Computed values

Q: What does SCAN give for CdScBi (space group No. 129)?
A: The N(E) within ~0.2 eV of E_F is 0.443 states/eV per atom.

Task: estimate the r2SCAN result for PtPdGeSi (space group No. 99).
Answer: calculated band gap 0.00 eV

Task: estimate the HISS result for SrTiH4 (space group R-3m).
Answer: C33 194.0 GPa, C44 58.27 GPa, Hill-averaged Poisson ratio 0.249, longitudinal sound velocity v_l (polycrystalline) 6.100 km s⁻¹, polycrystalline transverse sound velocity 3.528 km s⁻¹ and Debye temperature Θ_D from the average sound velocity 533.0 K

Q: What does HSE06+D3 give for NbS3-I?
A: The calculated lowest direct band-gap energy E_dir is 1.476 eV.
Experiment gives NbS3 (type II, P21/m) a band gap of 0.38 eV (Peierls gap 2Δ of the charge-density-wave state).